{"formula": "amorphous Ga-Zn oxide (Ga:Zn = 1:2)", "case": "nearest metal to an H on metal at an O vacancy holding two H (charge 0)", "xc": "r2SCAN ΔSCF", "remark": "not checked against measurements; a learned potential made the glass; some sites include a lasting rearrangement of the glass", "Eb(Zn 2p, highest of 7 Zn sites) − Eb(Zn 2p, defect-free film mean) [eV]": 0.65, "1-standard-deviation spread of the Zn 2p XPS chemical shift over the 7 sites at which that atom is zinc [eV]": 0.39}